{"compound": "monoclinic LaSe₂", "space_group": "P2₁/c, No. 14", "system": "Se-site S (S_Se) (next to 1 Se), 1 out of 16", "method": "HSE06", "remark": "doubtful: it includes the strain energy of another functional's geometry", "energy of substitution [eV]": 0.03}
{"compound": "triclinic InAl₂As₃", "space_group": "P1, No. 1", "system": "As-site P (P_As) (site 6 of 6), 1 out of 12", "method": "PBEsol", "energy of substitution [eV]": -0.17}